Simulation summary

Calculations on Cd3ZnSe2Te2 (P3m1) with SevenNet-0 (machine-learned potential) yield a lowest ω_opt(Γ) (< 0 if imaginary) of 23.80 cm⁻¹.
With PET-OMat-S (machine-learned potential), we obtain for Y4Ga3BN8 (Pm) a lowest ω_opt(Γ) (< 0 if imaginary) of 29.66 cm⁻¹.
With PBE, we obtain for the scandium indium aluminum nitride Sc2InAlN4 (C2/m) (uniaxial strain ∥ [100]: +1.6%) a lowest ω_opt(Γ) (< 0 if imaginary) of 133.2 cm⁻¹.
With SevenNet-l3i5 (machine-learned potential), we obtain for the bismuth ruthenium iron oxide Bi2RuFeO6 (R3) a lowest ω_opt(Γ) (< 0 if imaginary) of 77.65 cm⁻¹.
With PBEsol, we obtain for KCdI3 (Pm-3m) (at 8 GPa) a lowest ω_opt(Γ) (< 0 if imaginary) of -35.11 cm⁻¹.
Calculations on ZnSnSeTe (P3m1) with PBEsol yield a lowest ω_opt(Γ) (< 0 if imaginary) of 24.45 cm⁻¹.
With PBEsol, we obtain for ordered Ba0.5Sr0.5O (P4/mmm) (external pressure of 6 GPa) a lowest ω_opt(Γ) (< 0 if imaginary) of -74.52 cm⁻¹ and a mean high-frequency relative permittivity of 4.198.
Calculations on TiW (Pm-3m) (-1% biaxial strain in the (001) plane) with PBEsol yield a lowest ω_opt(Γ) (< 0 if imaginary) of 247.5 cm⁻¹.
With revPBE+D3(BJ), we obtain for cinnabar (HgS) (P3221) (-3% biaxial strain in the (0001) plane) a lowest ω_opt(Γ) (< 0 if imaginary) of 35.61 cm⁻¹.
Calculations on B2 W0.5Mo0.5 (uniaxial strain ∥ [111]: -1.5%) with EAM (force field) yield a lowest ω_opt(Γ) (< 0 if imaginary) of 191.7 cm⁻¹.
With PBE, we obtain for perovskite MgKH3 a lowest ω_opt(Γ) (< 0 if imaginary) of 182.3 cm⁻¹.
With GFN1-xTB (tight binding), we obtain for 4H-Ge (P63/mmc) (+2.25% (10-10) biaxial strain) a lowest ω_opt(Γ) (< 0 if imaginary) of 42.21 cm⁻¹.